First-principles data

formula	symmetry	system	functional	remark	result	observed
Co3GePdSi3	No. 146	-	DFT (r2SCAN)	-	ρ 7.769 g/cm^3; average nearest-neighbour interatomic distance 2.341 Å; a 6.380 Å; lattice parameter c 8.006 Å; average nearest-neighbor distance at the 13-coordinate Co site 2.597 Å	-
Cu2O4Sc	No. 88	-	DFT (PBEsol)	-	ρ 5.741 g/cm^3; average nearest-neighbour interatomic distance 1.908 Å; a 5.415 Å; lattice parameter c 9.315 Å; average nearest-neighbor distance at the 8-coordinate Sc site 2.236 Å	-
indium(II) selenide (InSe)	No. 92	-	hybrid DFT (HSE06)	-	ρ 4.321 g/cm^3; average nearest-neighbour interatomic distance 2.615 Å; a 7.116 Å; lattice parameter c 11.77 Å; average nearest-neighbor distance at the 3-coordinate Se site 2.649 Å	InSe (phase not stated): density 5.55 g/cm³
IrAgS4	P2/m	-	DFT (r2SCAN)	-	ρ 6.281 g/cm^3; average nearest-neighbour interatomic distance 2.290 Å; a 4.528 Å; b-axis length 3.586 Å; lattice parameter c 6.986 Å; interaxial angle β in the conventional cell 93.30 °	-
As2B3GaN2	No. 187	-	rev-vdW-DF2	-	ρ 3.386 g/cm^3; average nearest-neighbour interatomic distance 1.955 Å; a 3.386 Å; lattice parameter c 13.83 Å; average nearest-neighbor distance at the 5-coordinate Ga site 2.526 Å	-
Fe2RuAl3	P4/mmm	-	DFT (r2SCAN)	-	ρ 6.370 g/cm^3; average nearest-neighbour interatomic distance 2.532 Å; a 3.042 Å; lattice parameter c 8.275 Å; average nearest-neighbor distance at the 14-coordinate Ru site 2.743 Å	-
MnPt2Zn	No. 166	-	DFT (r2SCAN)	-	ρ 14.52 g/cm^3; average nearest-neighbour interatomic distance 2.663 Å; a 4.351 Å; lattice parameter c 10.68 Å; average nearest-neighbor distance at the 8-coordinate Pt site 2.666 Å	-
Ni7Pb	No. 225	-	DFT (PBEsol)	-	ρ 10.84 g/cm^3; average nearest-neighbour interatomic distance 2.558 Å; a 7.235 Å; average nearest-neighbor distance at the 12-coordinate Pb site 2.558 Å	-
mercuric telluride (HgTe)	No. 194	-	DFT (PBEsol)	-	ρ 8.106 g/cm^3	HgTe (F-43m): density 8.079 g/cm³ (single crystal, 290 K)
Co5CrCu2	No. 139	-	DFT (r2SCAN)	doubtful	ρ 8.759 g/cm^3; average nearest-neighbour interatomic distance 2.473 Å; a 3.497 Å; lattice parameter c 14.69 Å; average nearest-neighbor distance at the 12-coordinate Co site 2.512 Å	-
CoPd2Ni9	I4/mmm	I4/mmm order with 67% unlike pairs	DFT (r2SCAN)	-	ρ 9.679 g/cm^3; average nearest-neighbour interatomic distance 2.504 Å; a 5.070 Å; lattice parameter c 21.36 Å	-
triiron silicide (Fe3Si)	No. 225	-1.2% uniaxial strain along [001]	DFT (PBEsol)	-	ρ 7.713 g/cm^3; average nearest-neighbour interatomic distance 2.392 Å; shortest Fe–X distance (X in the first shell) 2.392 Å; maximum distance from Fe to its first-shell neighbors 2.392 Å; strain averaged over the two transverse directions 0.448 %	unstrained Fe3Si (Fm-3m): density 7.191 g/cm³ (single crystal, 293 K)
ordered Ba0.75Ca0.25S	No. 139	-	hybrid DFT (HSE06)	-	ρ 3.930 g/cm^3; average nearest-neighbour interatomic distance 3.036 Å	-
BaCrNbO6Sr	No. 216	spins alternating (001) planes	DFT (r2SCAN)	-	ρ 6.101 g/cm^3; average nearest-neighbour interatomic distance 2.157 Å	-
Bi2LaMgNi2	No. 164	-	DFT (r2SCAN)	-	ρ 8.970 g/cm^3; average nearest-neighbour interatomic distance 2.784 Å; a 4.475 Å; lattice parameter c 7.458 Å; average nearest-neighbor distance at the 10-coordinate Bi site 2.988 Å	-
Ba3OP2Zn	No. 123	-	hybrid DFT (HSE06)	-	ρ 4.213 g/cm^3; average nearest-neighbour interatomic distance 2.485 Å; a 4.575 Å; lattice parameter c 10.45 Å; first-shell ⟨d⟩ at the P site 2.207 Å	-
B2N3Sc	No. 38	-	hybrid DFT (HSE06)	-	ρ 2.915 g/cm^3; average nearest-neighbour interatomic distance 1.551 Å; a 5.010 Å; b-axis length 2.704 Å; lattice parameter c 18.27 Å; average nearest-neighbor distance at the 5-coordinate B site 1.998 Å	-
CoNb4	No. 72	-	DFT (r2SCAN)	-	ρ 8.522 g/cm^3; average nearest-neighbour interatomic distance 2.548 Å; a 5.937 Å; b-axis length 11.44 Å; lattice parameter c 4.939 Å; first-shell ⟨d⟩ at the Nb site 2.961 Å	-
VNbWRu3	P4mm	-	DFT (r2SCAN)	-	ρ 11.86 g/cm^3; average nearest-neighbour interatomic distance 2.619 Å; a 2.917 Å; lattice parameter c 10.38 Å; average nearest-neighbor distance at the 12-coordinate V site 2.661 Å	-
HfKO6ScTi	No. 216	-	DFT (r2SCAN)	-	ρ 5.452 g/cm^3; average nearest-neighbour interatomic distance 2.109 Å; a 7.911 Å; average nearest-neighbor distance at the 12-coordinate Sc site 2.797 Å	-
stannic oxide (SnO2)	No. 227	-	DFT (r2SCAN)	-	ρ 5.596 g/cm^3; average nearest-neighbour interatomic distance 2.100 Å; a 8.944 Å; average nearest-neighbor distance at the 3-coordinate O site 2.100 Å	SnO2 (phase not stated): density 6950 kg/m³ (tetragonal)
Ag2Ga2Pr	No. 139	-	DFT (PBEsol)	-	ρ 8.343 g/cm^3; average nearest-neighbour interatomic distance 2.661 Å; a 4.317 Å; lattice parameter c 10.60 Å; average nearest-neighbor distance at the 16-coordinate Pr site 3.350 Å	-
MgMoO4	C2/c	-	rVV10	-	ρ 4.224 g/cm^3; average nearest-neighbour interatomic distance 1.856 Å; a 6.376 Å; b-axis length 12.20 Å; lattice parameter c 4.885 Å; interaxial angle β in the conventional cell 130.3 °	-
Hf5SSe4Te5	P3m1	-	r2SCAN+rVV10	-	ρ 7.537 g/cm^3; average nearest-neighbour interatomic distance 2.750 Å; a 3.836 Å; lattice parameter c 32.47 Å; average nearest-neighbor distance at the 6-coordinate Hf site 2.761 Å	-